Simulation summary

r²SCAN+rVV10 predicts that BaTe5 in Cmmm has a bare conduction-electron plasma energy Ep of 3.77 eV, a minimum unscreened plasma energy over polarizations of 2.44 eV, a lowest plasmon frequency of 13.04 eV, a LSPR quality factor −ε′/ε″ (λ = 633 nm) of 0.76, an opaque-surface solar absorptance α_sol of 38 % and a visible transmittance T_vis at a film thickness of 10 nm of 24 %.
r²SCAN predicts that Al2GePt5 in Pbam has a bare conduction-electron plasma energy Ep of 4.24 eV, a minimum unscreened plasma energy over polarizations of 3.88 eV, a lowest plasmon frequency of 20.21 eV, a LSPR quality factor −ε′/ε″ (λ = 633 nm) of 0.07, an opaque-surface solar absorptance α_sol of 42 % and a visible transmittance T_vis at a film thickness of 10 nm of 23 %.
r²SCAN predicts that Au2Cu5Pt2 in C2/m has a bare conduction-electron plasma energy Ep of 5.87 eV, a minimum unscreened plasma energy over polarizations of 5.48 eV, a LSPR quality factor −ε′/ε″ (λ = 633 nm) of 0.59, an opaque-surface solar absorptance α_sol of 31 %, a visible transmittance T_vis at a film thickness of 10 nm of 28 % and an energy width ΔE of the hyperbolic window of 0.00 eV.
r²SCAN gives As2C2Hf3Nb in P3m1 a bare conduction-electron plasma energy Ep of 3.37 eV, a minimum unscreened plasma energy over polarizations of 2.73 eV, a lowest plasmon frequency of 20.50 eV, an opaque-surface solar absorptance α_sol of 49 %, a visible transmittance T_vis at a film thickness of 10 nm of 31 % and an energy width ΔE of the hyperbolic window of 0.00 eV.
r²SCAN predicts that Sc6Te2W in P-62m has a bare conduction-electron plasma energy Ep of 2.02 eV, a minimum unscreened plasma energy over polarizations of 1.90 eV, a lowest plasmon frequency of 15.65 eV, an opaque-surface solar absorptance α_sol of 48 %, a visible transmittance T_vis at a film thickness of 10 nm of 29 % and an energy width ΔE of the hyperbolic window of 0.00 eV.
r²SCAN+rVV10 predicts that AgSSeSn in P4mm has a bare conduction-electron plasma energy Ep of 4.96 eV, a minimum unscreened plasma energy over polarizations of 1.04 eV, a lowest plasmon frequency of 1.97 eV, an interband absorption edge of 0.49 eV, a width of the transparent region above the plasmon frequency of 0.00 eV and an opaque-surface solar absorptance α_sol of 53 %.
r²SCAN gives FeNi2W in I4/mmm a bare conduction-electron plasma energy Ep of 4.29 eV, a minimum unscreened plasma energy over polarizations of 3.94 eV, a lowest plasmon frequency of 16.48 eV, an opaque-surface solar absorptance α_sol of 41 %, a visible transmittance T_vis at a film thickness of 10 nm of 14 % and an energy width ΔE of the hyperbolic window of 0.00 eV.
r²SCAN predicts that As3GaRh4Sr2 in P-4m2 has a bare conduction-electron plasma energy Ep of 3.52 eV, a minimum unscreened plasma energy over polarizations of 2.80 eV, a lowest plasmon frequency of 14.41 eV, a LSPR quality factor −ε′/ε″ (λ = 633 nm) of 0.28, an opaque-surface solar absorptance α_sol of 41 % and a visible transmittance T_vis at a film thickness of 10 nm of 34 %.
r²SCAN predicts that CeCoOs in Imma has a bare conduction-electron plasma energy Ep of 3.05 eV, a minimum unscreened plasma energy over polarizations of 2.35 eV, a lowest plasmon frequency of 15.09 eV, an opaque-surface solar absorptance α_sol of 37 %, a visible transmittance T_vis at a film thickness of 10 nm of 14 % and an energy width ΔE of the hyperbolic window of 0.00 eV.
r²SCAN predicts that In2Pt9Sb in P4/mmm has a bare conduction-electron plasma energy Ep of 2.54 eV, a minimum unscreened plasma energy over polarizations of 2.47 eV, a lowest plasmon frequency of 22.36 eV, an opaque-surface solar absorptance α_sol of 39 %, a visible transmittance T_vis at a film thickness of 10 nm of 11 % and an energy width ΔE of the hyperbolic window of 0.00 eV.
r²SCAN predicts that HfN4ScY2 in P2/m has a bare conduction-electron plasma energy Ep of 5.01 eV, a minimum unscreened plasma energy over polarizations of 4.87 eV, a lowest plasmon frequency of 1.84 eV, an interband absorption edge of 0.55 eV, a width of the transparent region above the plasmon frequency of 0.79 eV and an opaque-surface solar absorptance α_sol of 48 %.
r²SCAN gives NiPdSe in Pnma a bare conduction-electron plasma energy Ep of 3.41 eV, a minimum unscreened plasma energy over polarizations of 2.89 eV, a lowest plasmon frequency of 17.50 eV, a LSPR quality factor −ε′/ε″ (λ = 633 nm) of 0.34, an opaque-surface solar absorptance α_sol of 40 % and a visible transmittance T_vis at a film thickness of 10 nm of 31 %.